{"compound": "Al2Co3Si", "space_group": "P-3m1", "method": "PBEsol+SOC", "electronic density of states near the Fermi level (within about 0.2 eV) [states/eV per atom]": 0.466, "largest atomic spin magnetic moment [μB]": 0.450, "maximum on-site orbital magnetic moment (absolute value) [μB]": 0.016}
{"compound": "ZrTiS2", "space_group": "Pmma", "method": "PBEsol", "electronic density of states near the Fermi level (within about 0.2 eV) [states/eV per atom]": 0.470}